Computed values

When Co(Zr) in monoclinic ZrO2 (space group No. 14) (charge 0, spin 5/2, about C1 symmetry) is calculated with HSE06, the net spin on all the Co atoms is 3.20 electrons, the net spin on all the O atoms is 1.80 electrons and the net spin on all the Zr atoms is 0.00 electrons.

When Co(Si) in Si2N2O (space group No. 36) (charge +1, spin 3, about C1 symmetry) is calculated with HSE06, the net spin on all the Co atoms is 3.10 electrons, the net spin on all the N atoms is 2.33 electrons, the net spin on all the O atoms is 0.49 electrons and the net spin on all the Si atoms is 0.08 electrons.